Computed values

Formula; Space group; System; Functional; Remark; Result
NbWTi2O8; Immm; (001) surface, 10.2 Å film; r2SCAN; -; density of states within about 0.2 eV of the Fermi energy 0.635 states/eV per atom
Pt (platinum); Fm3̄m, cubic; (001) surface plane, film thickness 15.6 Å; PBEsol; doubtful; density of states within about 0.2 eV of the Fermi energy 1.832 states/eV per atom
GePdPtSi; Pmc2₁, orthorhombic; (010) surface plane, film thickness 18.5 Å; r2SCAN; -; density of states within about 0.2 eV of the Fermi energy 0.382 states/eV per atom
CdLi; -; film, in (111) orientation,, ≈8 Å thick, Cd → Zn substitution at the outermost Cd sites; PBE+D3(BJ); -; density of states within about 0.2 eV of the Fermi energy 0.473 states/eV per atom
AgCuSn; I4/mmm; -; PBEsol; -; density of states within about 0.2 eV of the Fermi energy 0.338 states/eV per atom
CrSb₂Ti; P3̄m1, trigonal; (112̄0) surface plane, film thickness 4.0 Å; r2SCAN; -; "density of states within about 0.2 eV of the Fermi energy 0.653 states/eV per atom; spin polarization near E_F 96.46 %; largest local magnetic moment (spin contribution) 3.592 Bohr magnetons"
CdI2-type iridium ditelluride; -; (101̄1) surface plane, film thickness 8.6 Å; LDA; -; density of states within about 0.2 eV of the Fermi energy 0.652 states/eV per atom
CrHf₂N₃; P3̄m1, trigonal; (101̄0) surface plane, film thickness 11.0 Å; PBE; -; "density of states within about 0.2 eV of the Fermi energy 0.389 states/eV per atom; spin polarization near E_F 7.08 %; largest local magnetic moment (spin contribution) 1.974 Bohr magnetons"
Cu₂Sb₂Sr; P4/nmm, tetragonal; (110) surface plane, film thickness 9.0 Å; r²SCAN+SOC; -; density of states within about 0.2 eV of the Fermi energy 0.414 states/eV per atom
theta-tantalum(III) nitride; P6̄m2, hexagonal; (112̄0) surface plane, film thickness 10.2 Å; LDA; -; density of states within about 0.2 eV of the Fermi energy 0.435 states/eV per atom
alpha-molybdenum digermanide; -; (100) surface plane, film thickness 12.6 Å; r2SCAN; -; density of states within about 0.2 eV of the Fermi energy 0.440 states/eV per atom
PdSi (palladium monosilicide); P2₁3, cubic; -; r2SCAN; -; density of states within about 0.2 eV of the Fermi energy 0.295 states/eV per atom
ordered W₀.₅Mo₀.₅; Pmm2, orthorhombic; (010) surface plane, film thickness 20.0 Å; PBEsol; -; density of states within about 0.2 eV of the Fermi energy 0.643 states/eV per atom
2H-vanadium(IV) sulfide; -; atomically thin sheet, 2-layer stack; LDA; -; "density of states within about 0.2 eV of the Fermi energy 0.919 states/eV per atom; largest local magnetic moment (spin contribution) 0.000 Bohr magnetons"
CoNiAl2; P4/mmm; -; LDA; -; "density of states within about 0.2 eV of the Fermi energy 0.641 states/eV per atom; average Fermi velocity 3.599 10⁵ m/s; spin polarization near E_F 5.41 %; largest local magnetic moment (spin contribution) 0.231 Bohr magnetons"
AuNi₂Sn; Cmcm, orthorhombic; (001) surface plane, film thickness 8.6 Å; PBEsol; -; density of states within about 0.2 eV of the Fermi energy 0.692 states/eV per atom
CsY; -; (10-10) film, about 8 Å thick; LDA; -; density of states within about 0.2 eV of the Fermi energy 1.760 states/eV per atom
ordered Zr₀.₅Ti₀.₅Si; P2₁/m, monoclinic; (010) surface plane, film thickness 7.4 Å; LDA; -; density of states within about 0.2 eV of the Fermi energy 0.591 states/eV per atom
WGe₂ (tungsten digermanide); I4/mmm, tetragonal; (001) surface plane, film thickness 8.3 Å; PBEsol; -; density of states within about 0.2 eV of the Fermi energy 0.665 states/eV per atom
ordered W₀.₅Mo₀.₅Te₂; Pmn2₁, orthorhombic; atomically thin sheet, 2-layer stack; LDA; -; density of states within about 0.2 eV of the Fermi energy 0.245 states/eV per atom
anti-CdI2-type dititanium monoxide; -; (101̄0) surface plane, film thickness 12.9 Å; PBE; -; density of states within about 0.2 eV of the Fermi energy 1.048 states/eV per atom
In (indium metal); Im3̄m, cubic; (110) surface plane, film thickness 15.7 Å; PW91; doubtful; density of states within about 0.2 eV of the Fermi energy 0.564 states/eV per atom
In₂Sb₂Se₃Te₃; Cm, monoclinic; atomically thin sheet, 1L; PBE+D3(BJ); doubtful; density of states within about 0.2 eV of the Fermi energy 0.062 states/eV per atom
ordered Zr₀.₂Ti₀.₈N; C2/m, monoclinic; (100) surface plane, film thickness 17.5 Å; r2SCAN; -; density of states within about 0.2 eV of the Fermi energy 0.368 states/eV per atom
MoAs (molybdenum monoarsenide); -; film, in (001) orientation,, ≈10 Å thick, Mo → Fe substitution at the outermost Mo sites; PBE; -; "density of states within about 0.2 eV of the Fermi energy 0.801 states/eV per atom; spin polarization near E_F 0.88 %; largest local magnetic moment (spin contribution) 2.244 Bohr magnetons"
LaSe; -; (001) film, about 9 Å thick, with Sc for the outermost La; PBE; -; density of states within about 0.2 eV of the Fermi energy 0.669 states/eV per atom
AuCuSn2; P-3m1; -; PBEsol; -; "density of states within about 0.2 eV of the Fermi energy 0.321 states/eV per atom; average Fermi velocity 11.34 10⁵ m/s"
CoSiV; Pnma, orthorhombic; (100) surface plane, film thickness 8.8 Å; BLYP; -; density of states within about 0.2 eV of the Fermi energy 0.815 states/eV per atom
Cr2C; P-3m1; (10-10) surface, 7.3 Å film; PBE; doubtful; density of states within about 0.2 eV of the Fermi energy 0.844 states/eV per atom
CoCuV; I4mm, tetragonal; (100) surface plane, film thickness 6.0 Å; PBE; -; "density of states within about 0.2 eV of the Fermi energy 1.185 states/eV per atom; spin polarization near E_F 7.94 %; largest local magnetic moment (spin contribution) 1.133 Bohr magnetons"
O₄TaTi; I4̄m2, tetragonal; (100) surface plane, film thickness 3.9 Å; PBE; -; "density of states within about 0.2 eV of the Fermi energy 0.470 states/eV per atom; spin polarization near E_F 51.75 %; largest local magnetic moment (spin contribution) 0.296 Bohr magnetons"
Ge₃LaRh; I4mm, tetragonal; (100) surface plane, film thickness 8.8 Å; WC; -; density of states within about 0.2 eV of the Fermi energy 0.485 states/eV per atom